Simulation summary

Crystal  Symmetry  System  Method  Remark  Result
Zr3Pd4  R-3  after r2SCAN structural relaxation  LAK + Boltzmann transport with a constant relaxation time  the same calculation in r2SCAN missed its lab check on Hall coefficients for a constant mean free path; a component's sign depends on the scattering that is assumed  weak-field ordinary Hall coefficient at 295 K with the magnetic field along the a axis 2.72 ×10⁻¹⁰ m³/C; ordinary Hall coefficient R0 in the low-field limit (T = 295 K, H ∥ c, negative for electrons) -1.92 ×10⁻¹⁰ m³/C; 295 K ordinary Hall coeff. (low field, avg. over directions, − for electrons, + for holes) 1.18 ×10⁻¹⁰ m³/C
V5Si3  I4/mcm  r2SCAN structure  PBEsol + Boltzmann transport with a constant mean free path  the same calculation in r2SCAN missed its lab check; the mean Hall coefficient's sign depends on the scattering that is assumed  weak-field ordinary Hall coefficient at 295 K with the magnetic field along the a axis -0.211 ×10⁻¹⁰ m³/C; ordinary Hall coefficient R0 in the low-field limit (T = 295 K, H ∥ c, negative for electrons) 4.41 ×10⁻¹⁰ m³/C; 295 K ordinary Hall coeff. (low field, avg. over directions, − for electrons, + for holes) 1.33 ×10⁻¹⁰ m³/C
fluorite-type PtSn2  -  after r2SCAN structural relaxation  r2SCAN + SOC + Boltzmann transport with a constant mean free path  the same calculation in r2SCAN missed its lab check; the mean Hall coefficient's sign depends on the scattering that is assumed  ordinary low-field Hall coefficient RH at 295 K (negative for electrons) -0.095 ×10⁻¹⁰ m³/C
LiSrGe2  Pnma  r2SCAN structure, axes b < a < c  r2SCAN + Boltzmann transport with a constant relaxation time  this method missed its lab check on Hall coefficients for a constant mean free path; a component's sign depends on the scattering that is assumed; so anisotropic that a polycrystal's value can lie far from the mean  weak-field ordinary Hall coefficient at 295 K with the magnetic field along the a axis -1.26 ×10⁻¹⁰ m³/C; initial slope dρ_H/dB of the ordinary Hall resistivity for B ∥ b at 295 K (negative if electron-like) -6.02 ×10⁻¹⁰ m³/C; ordinary Hall coefficient R0 in the low-field limit (T = 295 K, H ∥ c, negative for electrons) 2.27 ×10⁻¹⁰ m³/C; 295 K ordinary Hall coeff. (low field, avg. over directions, − for electrons, + for holes) -1.67 ×10⁻¹⁰ m³/C
L10 PtCd  -  after r2SCAN structural relaxation  r2SCAN + SOC + Boltzmann transport with a constant relaxation time  the same calculation in r2SCAN missed its lab check on Hall coefficients for a constant mean free path; the mean Hall coefficient's sign depends on the scattering that is assumed  weak-field ordinary Hall coefficient at 295 K with the magnetic field along the a axis -0.434 ×10⁻¹⁰ m³/C; ordinary Hall coefficient R0 in the low-field limit (T = 295 K, H ∥ c, negative for electrons) 1.44 ×10⁻¹⁰ m³/C; 295 K ordinary Hall coeff. (low field, avg. over directions, − for electrons, + for holes) 0.189 ×10⁻¹⁰ m³/C
La2InSi2  Pbam  relaxed using the r2SCAN functional, c the shortest axis and b the longest  HSE06 + Boltzmann transport with a constant mean free path  the same calculation in r2SCAN missed its lab check; a component's sign depends on the scattering that is assumed; so anisotropic that a polycrystal's value can lie far from the mean  weak-field ordinary Hall coefficient at 295 K with the magnetic field along the a axis 1.36 ×10⁻¹⁰ m³/C; initial slope dρ_H/dB of the ordinary Hall resistivity for B ∥ b at 295 K (negative if electron-like) 3.84 ×10⁻¹⁰ m³/C; ordinary Hall coefficient R0 in the low-field limit (T = 295 K, H ∥ c, negative for electrons) 27.7 ×10⁻¹⁰ m³/C; 295 K ordinary Hall coeff. (low field, avg. over directions, − for electrons, + for holes) 11.0 ×10⁻¹⁰ m³/C
CrP2  C2/m  r2SCAN structure, axes b < c < a  HSE06 + Boltzmann transport with a constant relaxation time  the same calculation in r2SCAN missed its lab check on Hall coefficients for a constant mean free path; a component's sign depends on the scattering that is assumed; so anisotropic that a polycrystal's value can lie far from the mean  295 K ordinary Hall coeff. (low field, avg. over directions, − for electrons, + for holes) -25.5 ×10⁻¹⁰ m³/C
Zr3AlN  Cmcm  at the r2SCAN equilibrium geometry, lattice constants ordered a < c < b  HSE06 + Boltzmann transport with a constant mean free path  the same calculation in r2SCAN missed its lab check; so anisotropic that a polycrystal's value can lie far from the mean  weak-field ordinary Hall coefficient at 295 K with the magnetic field along the a axis 16.8 ×10⁻¹⁰ m³/C; initial slope dρ_H/dB of the ordinary Hall resistivity for B ∥ b at 295 K (negative if electron-like) 1.24 ×10⁻¹⁰ m³/C; ordinary Hall coefficient R0 in the low-field limit (T = 295 K, H ∥ c, negative for electrons) -2.41 ×10⁻¹⁰ m³/C; 295 K ordinary Hall coeff. (low field, avg. over directions, − for electrons, + for holes) 5.20 ×10⁻¹⁰ m³/C
YNiGe  Pnma  r2SCAN structure, axes b < a < c  r2SCAN + Boltzmann transport with a constant mean free path  this method missed its lab check  weak-field ordinary Hall coefficient at 295 K with the magnetic field along the a axis 4.37 ×10⁻¹⁰ m³/C; initial slope dρ_H/dB of the ordinary Hall resistivity for B ∥ b at 295 K (negative if electron-like) -0.032 ×10⁻¹⁰ m³/C; ordinary Hall coefficient R0 in the low-field limit (T = 295 K, H ∥ c, negative for electrons) 2.95 ×10⁻¹⁰ m³/C; 295 K ordinary Hall coeff. (low field, avg. over directions, − for electrons, + for holes) 2.43 ×10⁻¹⁰ m³/C
LaMgGa  P-62m  after r2SCAN structural relaxation  PBEsol + Boltzmann transport with a constant mean free path  the same calculation in r2SCAN missed its lab check; so anisotropic that a polycrystal's value can lie far from the mean  weak-field ordinary Hall coefficient at 295 K with the magnetic field along the a axis -60.6 ×10⁻¹⁰ m³/C; ordinary Hall coefficient R0 in the low-field limit (T = 295 K, H ∥ c, negative for electrons) 35.7 ×10⁻¹⁰ m³/C; 295 K ordinary Hall coeff. (low field, avg. over directions, − for electrons, + for holes) -28.5 ×10⁻¹⁰ m³/C
LaNi  Cmcm  at the r2SCAN equilibrium geometry, lattice constants ordered a < c < b  LAK + Boltzmann transport with a constant mean free path  the same calculation in r2SCAN missed its lab check; so anisotropic that a polycrystal's value can lie far from the mean  weak-field ordinary Hall coefficient at 295 K with the magnetic field along the a axis -2.85 ×10⁻¹⁰ m³/C; initial slope dρ_H/dB of the ordinary Hall resistivity for B ∥ b at 295 K (negative if electron-like) 0.100 ×10⁻¹⁰ m³/C; ordinary Hall coefficient R0 in the low-field limit (T = 295 K, H ∥ c, negative for electrons) -0.066 ×10⁻¹⁰ m³/C; 295 K ordinary Hall coeff. (low field, avg. over directions, − for electrons, + for holes) -0.938 ×10⁻¹⁰ m³/C
NaCl-type tin arsenide  -  after r2SCAN structural relaxation  r2SCAN + SOC + Boltzmann transport with a constant relaxation time  the same calculation in r2SCAN missed its lab check on Hall coefficients for a constant mean free path  ordinary low-field Hall coefficient RH at 295 K (negative for electrons) -1.95 ×10⁻¹⁰ m³/C